First-principles data

hcp copper
functional: EAM (force field)
c44: 29.26 GPa
VRH Poisson's ratio: 0.357
isotropic aggregate VP: 4.799 km/s
transverse wave speed cT in a polycrystalline solid: 2.261 km/s
Debye temperature (elastic): 331.1 K
experiment: Cu (Fm-3m): Poisson's ratio = 0.343 (annealed), longitudinal speed of sound = 5.01 km/s (approximate), transverse speed of sound = 2.3 km/s (rolled), Debye temperature = 345 K (0 K, from elastic constants)

PbSiAsSb (space group R3m)
functional: rev-vdW-DF2
average volume per atom: 33 A^3/atom